Calculations on orthorhombic Sc₄BC in Imma ((1+1) SL) with DFT-PBEsol yield a volume of 18.3 Å³ per atom.